{"formula": "Ra4Au", "sg": "Pm-3m", "xc": "r2SCAN", "abs. cross section per particle volume (small sphere in water, 400–700 nm) [μm²/μm³]": 49, "abs. cross section per particle volume (small sphere in water, 700–1350 nm) [μm²/μm³]": 7.6}